First-principles data

| Formula | Symmetry | Theory | Result |
|---|---|---|---|
| trigonal TcPaFeO6 | P-31c | r2SCAN meta-GGA | mean spins with what they induce (Fe) 4.6 μB; mean spins with what they induce (Tc) 2.62 μB |
| Mg2CrBr6 | C2/m | r2SCAN+U+rVV10 | mean spins with what they induce (Cr) 4 μB |
| tetragonal Ni9VSi2 | P4/mmm | r2SCAN meta-GGA | mean spins with what they induce (V) 0.20 μB |
| rhombohedral RbFeSe2O7 | R-3m | r2SCAN+U | mean spins with what they induce (Fe) 5 μB |
| Cr3SBr7 | P3m1 | r2SCAN+U+rVV10 | mean spins with what they induce (Cr) 3 μB |
| Na3LiRu2O6 | C2/m | r2SCAN meta-GGA | mean spins with what they induce (Ru) 2 μB |
| YMg | P4/nmm | r2SCAN meta-GGA | mean spins with what they induce (Y) 0.28 μB |
| cubic MnTl2Cl6 | Fm-3m | r2SCAN+U+rVV10 | mean spins with what they induce (Mn) 3 μB |